Simulation summary

Calculations on B1 INa (+0.5% equibiaxial strain in (111)) with PBEsol yield a hole conductivity effective mass (directional harmonic mean) of 0.742 m₀, a total energy per atom referenced to zero strain of 0.125 meV/atom and an average in-plane stress (tensile positive) of 0.131 GPa.

Calculations on tetragonal AsIn3Sb2 (I-4m2, #119) with PBE yield an atomic volume of 33.9 Å3/atom.

With r2SCAN, we obtain for LuPb2NbO6 (P4/mmm) an atomic volume of 14.4 Å3/atom.

With PBE, we obtain for orthorhombic O4RuTi (Pmn21, #31) (-1.5% uniaxial strain parallel to [001]) (remark: doubtful) a density of electronic states g(E) within roughly 0.4 eV on either side of the Fermi level of 0.431 states/eV per atom and a spin polarization near E_F of -12.11 %.

Calculations on HfSnGe2O8 (Cmm2) (+2.4% biaxial strain in the (010) plane, other dimensions held) with mBJ yield a hole conductivity effective mass (directional harmonic mean) of 2.189 m₀.

With LDA, we obtain for orthorhombic Fe3Ni5Pt4 (Pmmm, #47) (-1.2% uniaxial strain parallel to [001]) a density of electronic states g(E) within roughly 0.4 eV on either side of the Fermi level of 0.994 states/eV per atom, a spin polarization near E_F of -48.48 % and a highest spin magnetic moment among all atomic sites of 2.926 Bohr magnetons.

Calculations on cubic BN (F-43m, #216) with rev-vdW-DF2 yield a total energy with respect to the P63/mmc structure of -7.44 meV/atom.

Calculations on a 2D sheet of MoS2Te2W (biaxial strain ε_∥ = +1.2%) with PBEsol yield an ionisation energy of 5.16 eV.

With LDA, we obtain for trigonal HfS8Sn2Zr (P3m1, #156) (-0.8% equibiaxial strain in (0001)) an atomic volume of 21.2 Å3/atom.

With PET-OMAD-S (machine-learned potential), we obtain for rhombohedral GaInPSb (R3m, #160) (-1.5% equibiaxial strain in (0001)) an atomic volume of 26.3 Å3/atom.

Calculations on hexagonal Si2V with r2SCAN yield a density of 4.741 g cm⁻³, a ⟨d_NN⟩ of 2.472 angstrom, a cell length a of 4.534 angstrom, a unit cell dimension c of 6.322 angstrom and an average distance from the V site to its 10 nearest neighbors of 2.566 angstrom. In the lab, it shows a density of 4.5 g/cm³ (hexagonal) and a = 4.562 Å (hexagonal).

Calculations on monoclinic Ir2PdPtSi4 (Pm, #6) (+1.6% equibiaxial strain in (001)) with PET-MAD-S 1.6 (machine-learned potential) yield a total energy per atom referenced to zero strain of 7.204 meV/atom and an average in-plane stress (tensile positive) of 4.812 GPa.

Calculations on W3MoO12 (P4) (-2% biaxial strain in the (001) plane) with PBE yield a lowest zone-center optical phonon frequency (negative if imaginary) of -162.2 cm⁻¹.

Calculations on trigonal SSeTi (P3m1, #156) with PBE+D3(BJ) yield a DOS at the Fermi level of 0.246 states/eV per atom, a Fermi velocity averaged over the Fermi surface of 3.525 10⁵ m/s, a G_H of 30.61 GPa, a Hill-averaged Young's modulus of 73.80 GPa, an elastic constant C11 of 125.1 GPa and an elastic constant C12 of 26.53 GPa.

Calculations on Sb4SeTe5 (P1) with r2SCAN (remark: doubtful: it includes the strain energy of another functional's geometry) yield a formation enthalpy of -0.14 eV/atom.

Calculations on monoclinic CoGe (C2/m, #12) (-2.4% equibiaxial strain in (001)) with PET-OMat-S (machine-learned potential) yield an atomic volume of 13.0 Å3/atom.